Simulation summary

monoclinic Be$_4$IBr$_6$Cl (Pm), 2/2 superlattice / PET-OMat-S+D3(BJ) (machine-learned potential) / formation energy -1.23 eV/atom
InS, two-dimensional crystal / r²SCAN+D3(BJ) / valence band maximum below the vacuum level 6.70 eV
SnSe$_2$, two-dimensional crystal, 2L, parallel, top-layer Se over bottom-layer Sn / r²SCAN+D3(BJ) / length of lattice vector a 3.822 Å / average nearest-neighbor distance 2.711 Å / thickness between the outermost atoms 9.530 Å / center-to-center interlayer distance 6.379 Å
hexagonal CoPd (P$\bar{6}$m2), 1/1 superlattice / DFT (PBEsol) / largest on-site spin moment 1.912 Bohr magnetons / intraband plasma frequency ω$_p$ (isotropic average) 6.284 eV / intraband plasma energy for polarisation parallel to the basal plane 6.450 eV / c-axis Drude plasma frequency 5.937 eV / ρ$_{0λ}$ averaged over transport directions 6.978 10⁻¹⁶ Ω m² / in-plane ρλ product 6.598 10⁻¹⁶ Ω m² [experiment: CoPd (phase not stated): ordered moment = 2 μB (for Co, neutron diffraction)]
tetragonal RhPt (P4/mmm), 3/3 superlattice / DFT (PBE) / out-of-plane (c-axis) ρλ product 5.062 10⁻¹⁶ Ω m²
tetragonal Hf$_2$SiGeO$_8$ (I$\bar{4}$) / SevenNet-l3i5 (machine-learned potential) / formation energy -2.85 eV/atom
monoclinic Fe$_2$CoNi$_2$ (Cm) / r2SCAN meta-GGA / calculated band gap 0.00 eV
Ga$_2$SeS, two-dimensional crystal, 2L, parallel, top-layer S over bottom-layer Se / r²SCAN+rVV10 (remark: doubtful) / conduction band minimum below the vacuum level 3.61 eV
CsCuS2 (Cmcm) / r2SCAN meta-GGA / formation energy -0.71 eV/atom
orthorhombic Ca$_2$SrMgSi$_2$ (Pmc2$_1$), 1/1 superlattice / optB88-vdW (remark: doubtful: it includes the strain energy of another functional's geometry) / formation energy -0.41 eV/atom
orthorhombic NbWMo$_6$ (Pmmm), 1/1 superlattice / r2SCAN meta-GGA / N(E) within ~0.4 eV of E$_F$ 0.491 states/eV per atom
orthorhombic NbCoPtAl (Pmmm) / DFT (PBEsol) (remark: doubtful: the average over energy may be far from the value at the Fermi level itself, and can even change the other way) / N(E) within ~0.4 eV of E$_F$ 1.037 states/eV per atom
monoclinic W$_4$S$_4$Se$_3$Te (Pm) / r²SCAN+D3(BJ) / V/N 19.8 Å3/atom
GeSc2Se2Te2, sheet, two layers, turned 180°, Se over Se / HSE06 hybrid DFT (remark: doubtful: the step to a band edge, which was taken from another method's bands, may not hold here) / work function Φ 5.50 eV
tetragonal Mn$_6$ZnHgCN (P4mm), 1/1 superlattice / DFT (PBEsol) / N(E) within ~0.4 eV of E$_F$ 0.807 states/eV per atom / spin polarization P close to the Fermi level -10.72 % / largest on-site spin moment 2.885 Bohr magnetons
alpha-MnSO$_4$ / LAK / net spin moment 0.83 Bohr magnetons per atom
orthorhombic In$_3$Ga$_3$P$_2$As$_2$Sb$_2$ (Pmm2), 1/1 superlattice / r2SCAN meta-GGA / V/N 26.6 Å3/atom
GaS, two-dimensional crystal, 2L, parallel, top-layer S over bottom-layer Ga / LDA+SOC / conduction band minimum below the vacuum level 4.19 eV
InTe, two-dimensional crystal / DFT-LDA / formation energy -0.23 eV/atom
monoclinic PdPtGeSi (Pm), 1/1 superlattice / PW91 / formation energy -0.49 eV/atom
orthorhombic CdZnSeS (Pmm2), 3/3 superlattice / r2SCAN meta-GGA / hole effective mass (harmonic mean over directions) 0.340 mₑ
cubic BeFeCoSi (F$\bar{4}$3m) / RPBE (remark: doubtful) / N(E) within ~0.4 eV of E$_F$ 0.531 states/eV per atom
h-ScN (P63/mmc) / r2SCAN meta-GGA / hole effective mass (harmonic mean over directions) 0.349 mₑ
trigonal InGaNAs (P3m1) / WC / formation energy -0.19 eV/atom
hexagonal YAuSn (P6$_3$mc) / r²SCAN+rVV10 (remark: doubtful: it includes the strain energy of another functional's geometry) / formation energy -0.95 eV/atom
cubic CsSnBr$_3$ (Pm$\bar{3}$m) / PET-OMAD-S (machine-learned potential) / formation energy -1.34 eV/atom
rhombohedral ZnCdC$_2$O$_6$ (R32), 2/2 superlattice / DFT (PBE) (remark: doubtful: it includes the strain energy of another functional's geometry) / formation energy -1.39 eV/atom
hexagonal WMoSe$_2$S$_2$ (P$\bar{6}$m2), 2/2 superlattice / rVV10 / formation energy -0.73 eV/atom
Al2TeSe, sheet / DFT-LDA (remark: doubtful) / valence band maximum below the vacuum level 5.22 eV
tetragonal Ru$_2$Co$_2$Zn$_2$SiGe (P$\bar{4}$m2), 1/1 superlattice / SevenNet-l3i5 (machine-learned potential) / shear modulus (VRH average) 23.88 GPa / isotropic Young's modulus in the Voigt–Reuss–Hill (VRH) scheme 68.81 GPa
orthorhombic Cd$_4$SSe$_2$Te (Pmmm) / LAK / N(E) within ~0.4 eV of E$_F$ 0.115 states/eV per atom
monoclinic SnMgSiGeN$_4$ (Cm), 1/1 superlattice / r2SCAN meta-GGA / Ge–neighbour distance averaged over the 4 closest atoms 1.862 Å / Si–neighbour distance averaged over the 4 closest atoms 1.745 Å